r2SCAN meta-GGA predicts that cubic Ho₂TcH₆ (Fm3̄m) has a volume of 9.8 A^3/atom.